{"formula": "3C-SiC", "sg": "#216", "xc": "rev-vdW-DF2", "energy per atom referenced to the P3m1 structure [meV per atom]": -793.2}
{"formula": "ScB₆N₇", "sg": "#42", "case": "using the AlB₆N₇ cell parameters", "xc": "r2SCAN+D3(BJ)", "theoretical energy band gap [eV]": 2.18}